Calculated properties

With DFT-PBEsol, we obtain for rhombohedral FeCoSi$_4$ (space group R-3m, rhombohedral) (+2.4% uniaxial strain along [1-100], other dimensions held) (remark: doubtful) an elastic strain energy of 5.490 meV/atom.

Calculations on monoclinic TaSbO$_5$ (space group P2/m, monoclinic) (+1.6% biaxial strain in the (001) plane) with AM05 (remark: doubtful: it includes the strain energy of another functional's geometry) yield an elastic strain energy of 13.88 meV/atom.